otherwise H-covered Si(001) with a (2×1) reconstruction, reaction SiCl3* + H* → SiCl2* + HCl(g) (elimination from an adsorbed fragment; the group's Cl leaves with the other site's H) at neighbouring atoms of two dimers in one row (Si-SiCl3 and Si-H), 2.36 nm² cell by r²SCAN+rVV10 (remark: the path's product lies well above the lowest) → ΔZPE of reaction (to separated products) -0.09 eV
non-crystalline CaMgSi₂O₆, reaction Ca-O + H2O → Ca-OH + H-O of one molecule with one Ca-O bond, at one 2.56 Å bond picked as typical, with the attacked Ca bonded to 7 O, and the leaving O to 1 Si, 1 Mg and 2 Ca at angles of 92°, 93° and 96° to the bond by r²SCAN+rVV10 (remark: a learned potential made the glass; other bonds change too; the molecule falls apart with no barrier) → zero-point vibrational energy correction to the reaction energy (isolated molecule and bare glass as reactants) 0.13 eV
β-Si₃N₄(0001) substrate with reactive-site densities of 6.0 NH₂/nm² and 6.0 NH/nm², reaction N-SiH3* + H → N-SiH2* + H2 (hydrogen abstraction by a radical; following N-H* + SiH3(NiPr2) → N-SiH3* + HNiPr2; the grafted Si is bonded to one NH of the surface), 1.50 nm² cell by r²SCAN+rVV10 → ZPE contribution to the overall reaction energy, with reactants and products both at infinite separation 0.01 eV
hydrogenated amorphous silicon (a-Si:H) containing 10% hydrogen (H₁₂Si₁₀₈ supercell), reaction Si-Si + NH3 → Si-NH2 + H-Si of one molecule with one Si-Si bond, at one 2.36 Å bond picked as typical, with the attacked Si bonded to 4 Si, and the leaving Si to 4 Si at angles of 88°, 102° and 111° to the bond by r²SCAN+rVV10 (remark: a learned potential made the glass; other bonds change too; some cells of the glass have a lower form; the search may have missed a lower form) → zero-point vibrational energy correction to the reaction energy (isolated molecule and bare glass as reactants) -0.05 eV
surface-fluorinated bixbyite-type In₂O₃(111) with 3.4 F atoms/nm² in bridging positions, etch step *InF + *O + HF(g) + H2O(g) → *InF-F + *O-H + H2O(g) (HF splitting its H-F bond over InF and O, with H2O as the proton's relay), at a site with one In that starts bonded to O at 2.15, O at 2.16, O at 2.20, O at 2.25, O at 2.27 and F at 2.28 Å, 1.78 nm² cell by r²SCAN+rVV10 (remark: other bonds change too; the path is probably at a poor site; the product isn't quite the equation's) → zero-point vibrational energy (ZPVE) correction to the reaction energy, with reactants and products at infinite separation 0.11 eV
Ag(111) with a terrace Br coverage of 0.9 nm⁻², etch step *Ag + *Br → AgBr(g) (the Ag is an adatom, and takes Br from the terrace), 1.15 nm² cell by r²SCAN+rVV10 → ΔZPE of reaction with the products at infinite separation -0.02 eV
4H-SiC(0001) surface with each topmost Si atom terminated by one H atom, etch step (*C)2SiF2 + HF(g) + H2O(g) → (*C)SiF3 + *CH + H2O(g) (HF breaking the Si-C back bond, with H2O as the proton's relay; once the site has reacted with 1 HF), 0.98 nm² cell by r²SCAN+rVV10 (remark: on the hexagonally stacked one of this polytype's two terraces; other bonds change too) → zero-point vibrational energy (ZPVE) correction to the reaction energy, with reactants and products at infinite separation 0.15 eV
hydroxylated monoclinic HfO2(-111), with 2.3 terminal OH, 2.3 bridging OH and 2.3 H2O per nm², etch step *Hf + *OH + HBr(g) → *Hf-Br + H2O(g) (HBr turning OH into H2O), 1.31 nm² cell by r²SCAN+rVV10 → ZPE(separated products) − ZPE(separated reactants) 0.04 eV
bare Cu₂O(111) slab, etch step HBr(g) → Br (on 1 Cu) + H (on 1 O) (HBr splitting its H-Br bond, starting over Cu and O), 1.24 nm² cell by r²SCAN+rVV10 (remark: the surface is metastable, as it has a lower form) → ΔZPE_rxn (separated reactants → product) 0.15 eV
otherwise clean silicon (001)-(2×1) surface, reaction Br* + H* → HBr(g) (recombinative desorption) at neighbouring atoms of two dimers in one row (Si-Br and Ge-H), 2.36 nm² cell by r²SCAN+rVV10 (remark: a state with two lone dangling bonds may have a lower, spin-polarized form) → ΔZPE of reaction (to separated products) -0.08 eV
non-crystalline Al₂O₃, reaction Al-O + HBr → Al-Br + H-O of one molecule with one Al-O bond, at one 1.88 Å bond picked for a low transition state, with the attacked Al bonded to 5 O, and the leaving O to 3 Al at angles of 94° and 131° to the bond by r²SCAN+rVV10 (remark: a learned potential made the glass; other bonds change too; the molecule falls apart with no barrier; the attacked bond doesn't fully break) → zero-point vibrational energy correction to the reaction energy (isolated molecule and bare glass as reactants) 0.16 eV
hydroxylated (101) face of α-cristobalite (SiO₂) bearing 4.9 Q³ silanols per nm², etch step (*O)SiF3 + HBr(g) → *OH + SiBrF3(g) (HBr breaking the last Si-O back bond; once the site has reacted with 2 HF), 1.63 nm² cell by r²SCAN+rVV10 → zero-point vibrational energy (ZPVE) correction to the reaction energy, with reactants and products at infinite separation 0.12 eV
non-crystalline HfSiO₄, reaction Hf-O + HCl → Hf-Cl + H-O of one molecule with one Hf-O bond, at one 2.24 Å bond picked as typical, with the attacked Hf bonded to 6 O, and the leaving O to 1 Si and 2 Hf at angles of 104° and 127° to the bond by r²SCAN+rVV10 (remark: a learned potential made the glass; other bonds change too; the molecule splits at another bond first; the attacked bond doesn't fully break) → zero-point vibrational energy correction to the reaction energy (isolated molecule and bare glass as reactants) 0.16 eV
Si₄₄N₆₂H₂₆ model of a-SiN:H with 20% hydrogen content, reaction Si-N + HBr → Si-Br + H-N of one molecule with one Si-N bond, at one 1.79 Å bond picked for a low product and as typical, with the attacked Si bonded to 1 H and 3 N, and the leaving N to 1 H and 2 Si at angles of 109° and 136° to the bond by r²SCAN+rVV10 (remark: the glass is a bond-switching model; the molecule falls apart with no barrier; includes a lasting rearrangement of the glass) → zero-point vibrational energy correction to the reaction energy (isolated molecule and bare glass as reactants) 0.19 eV
uncovered Ir(111) surface, reaction SiH2Cl2 → SiH2Cl* + Cl* (dissociative adsorption), 1.02 nm² cell by r²SCAN+rVV10 (remark: other bonds change too) → change in zero-point energy from the separated reactants to the product -0.03 eV
bare Mo(110), reaction Ta(NMe2)5 → Ta(NMe2)4* + NMe2* (dissociative adsorption), 1.12 nm² cell by r²SCAN+rVV10 → change in zero-point energy from the separated reactants to the product -0.06 eV
otherwise clean silicon(001)-2×1 with one phosphorus atom in the nearest like top site not bonded to the site, reaction SiH2Cl* → SiH2* + Cl* (decomposition of an adsorbed fragment; the group's Cl moves to a surface Si atom that is three or more bonds from its site, and its Si atom bonds to a surface Si atom that is two bonds from its site) at the two atoms of one dimer (Si-SiH2Cl and Si-Cl), 2.36 nm² cell by r²SCAN+rVV10 (remark: a state with two lone dangling bonds may have a lower, spin-polarized form; its electronic state is in doubt) → zero-point energy correction to the reaction energy 0.00 eV
bare θ-TaN(0001), ending in Ta, etch step HBr(g) → Br (on 3 Ta) + H (on 3 Ta) (HBr breaking its H-Br bond), 0.89 nm² cell by r²SCAN+rVV10 (remark: its electronic state is in doubt; the surface is metastable, as it has a lower form) → ΔE_ZPE for the reaction, from isolated reactants to product 0.07 eV
Nb(110) with a terrace Br coverage of 0.8 nm⁻², etch step *NbBr4 + *Br → NbBr5(g) (the Nb is an adatom, and takes Br from the terrace), 1.23 nm² cell by r²SCAN+rVV10 → ΔZPE of reaction with the products at infinite separation -0.02 eV
AlN(10-10) surface with one NH₂ bonded to each topmost Al atom and one H to each topmost N atom, reaction N-AlMe(OiPr)* + NH2 → N-AlMe(OCMe2)* + NH3 (hydrogen abstraction by a radical; following N-H* + AlMe2(OiPr) → N-AlMe(OiPr)* + CH4; the grafted Al is bonded to one N and one NH2 of the surface), 0.93 nm² cell by r²SCAN+rVV10 → ΔE_ZPE of reaction, separated products minus separated reactants 0.03 eV
non-crystalline Zn₂SiO₄, reaction Si-O + HF → Si-F + H-O of one molecule with one Si-O bond, at one 1.63 Å bond picked as typical, with the attacked Si bonded to 4 O, and the leaving O to 1 Si and 2 Zn at angles of 122° and 129° to the bond by r²SCAN+rVV10 (remark: a learned potential made the glass; other bonds change too) → zero-point vibrational energy correction to the reaction energy (isolated molecule and bare glass as reactants) 0.13 eV
a-InGaZnO₄ surface, no adsorbates, etch step *Zn + *OH + HCl(g) → *Zn-Cl + H2O(g) (HCl turning OH into H2O, with its Cl going to Zn; once the site has reacted with 1 HCl), 1.16 nm² cell by r²SCAN+rVV10 (remark: one patch of a glass that a learned potential made) → ZPE(separated products) − ZPE(separated reactants) 0.05 eV
Re(0001) with a terrace Cl coverage of 3.8 nm⁻², etch step *ReCl3 + *Cl → ReCl4(g) (the Re is an adatom, and takes Cl from the terrace), 1.05 nm² cell by r²SCAN+rVV10 (remark: the open-shell product is less sure) → ΔZPE of reaction with the products at infinite separation -0.04 eV
clean Ge(001)-2×1, reaction Ga(CH3)3(g) → Ga(CH3)2* + CH3* (dissociative adsorption; the two halves go to the two atoms of one dimer) at whichever two nearby dimer atoms give the lowest path (bare Ge and bare Ge), 2.56 nm² cell by r²SCAN+rVV10 → change in zero-point energy from the separated reactants to the product 0.07 eV
Pt(111) with a terrace Cl coverage of 3.7 nm⁻², etch step *PtCl3 + *Cl → PtCl4(g) (the Pt is an adatom, and takes Cl from the terrace), 1.07 nm² cell by r²SCAN+rVV10 (remark: its electronic state is in doubt; the open-shell product is less sure) → ΔZPE of reaction with the products at infinite separation -0.02 eV
bare Ru(10-10), etch step Cl2(g) → 2 Cl (each on 2 Ru) (Cl2 breaking its Cl-Cl bond), 0.92 nm² cell by r²SCAN+rVV10 (remark: its electronic state is in doubt; r2SCAN+rVV10's magnetism here may be an artefact) → ΔE_ZPE for the reaction, from isolated reactants to product 0.03 eV